Q: What does r²SCAN ΔSCF on r²SCAN+rVV10 geometries give for a C atom (in C12H31MoN4; bonded to N and 3 C; C-N 1.44 Å, C-C 1.54 Å) of the adsorbed product of the step O-H* + Mo(NtBu)2(NMe2)2 → O-Mo(NtBu)(NHtBu)(NMe2)2* on α-cristobalite SiO2(101) with 4.9 single silanols per nm² (coverage 0.61 per nm²) (remark: its lab check passed, but had no case like this; the product may have lower forms)?
A: The C 1s BE (vs. E_vac of the adsorbate-free surface, one-point calibration to experiment) is 292.01 eV.